First-principles data

ordered BeCdSe0.5Te1.5 (R3m, rhombohedral) / DFT (PBE) / harmonic mean of the directional hole effective masses 0.316 mₑ / arithmetic mean of the Voigt and Reuss shear moduli 21.86 GPa / Young's modulus E in the Hill approximation 56.52 GPa / elastic constant C11 72.73 GPa / elastic constant C12 27.69 GPa